WTiMo2Te8 [Pmm2], P = 1.5 GPa / HSE03+SOC / computed electronic band gap 0.00 eV
delafossite CuInO2 [R-3m], +0.75% uniaxial strain along [11-20] / r2SCAN / computed electronic band gap 0.67 eV
TaNb3Pt [Cm] / r2SCAN+SOC / computed electronic band gap 0.00 eV
ScCuSe2 [P-421m], with the lattice vectors of ScCuS2 / HSE06 / computed electronic band gap 1.49 eV